Calculated properties

* half-Heusler TiFeSb, (100) slab: r2SCAN+rVV10 surface formation energy 1.83 J m-2
* tetragonal HfHg₆ in P4/mmm, (110) slab: r²SCAN surface formation energy 0.58 J m-2
* Cu5Si in P-62m, (10-10) surface: r²SCAN surface formation energy 1.51 J m-2
* monoclinic K₂NdP₅O₁₅ in Cc, (010) slab: r²SCAN surface formation energy 0.79 J m-2
* hexagonal ScRh₆P₄ in P6̄, (112̄1) slab: r²SCAN surface formation energy 1.60 J m-2
* triclinic Hf₇TiO₁₆ in P1̄, (113̄) slab: r²SCAN surface formation energy 1.21 J m-2
* cubic VMo₃ in Fm3̄m, (111) slab: r²SCAN surface formation energy 3.38 J m-2
* hexagonal CoAuO₂ in P6₃/mmc, (202̄1) slab, spin polarisation off: r²SCAN (remark: may be polar) surface formation energy 1.45 J m-2
* MgRhSb in F-43m, (331) surface: r²SCAN surface formation energy 1.05 J m-2
* rhombohedral Ga₃O₃(PO₄) in R3m, (112̄3) slab: r2SCAN+rVV10 (remark: may be polar) surface formation energy 1.61 J m-2
* orthorhombic Dy₃GaO₆ in Cmc2₁, (221) slab: r²SCAN (remark: may be polar) surface formation energy 1.30 J m-2
* rhombohedral Zr₆CN₃ in R3, (112̄0) slab: r2SCAN+rVV10 surface formation energy 2.59 J m-2
* In3AlP4 in I-42m, (110) surface: r²SCAN surface formation energy 0.80 J m-2
* hexagonal ThCo₂Ga₃ in P6/mmm, (112̄0) slab: r²SCAN surface formation energy 1.38 J m-2
* W3Mo4 in I4/mmm, (105) surface: r²SCAN surface formation energy 3.49 J m-2
* rhombohedral CdAl₄Sb₄S in R3m, (0001) slab: r²SCAN (remark: may be polar) surface formation energy 0.79 J m-2